Simulation summary

HSE06 gives C<sub>10</sub>H<sub>13</sub>ClN<sub>4</sub>O<sub>5</sub>S<sub>2</sub> [P-1, No. 2] a calculated band gap of 4.30 eV.
GW (G₀W₀@r2SCAN) predicts that ordered Sn<sub>0.125</sub>Ge<sub>0.875</sub>Te [R3m, No. 160] has a calculated band gap of 0.58 eV.
HSE06 gives NaSr<sub>3</sub>NbO<sub>6</sub> [R-3c, No. 167] a calculated band gap of 4.95 eV.
HSE06 predicts that Cs2TeS3 [P21/c] has a calculated band gap of 3.37 eV.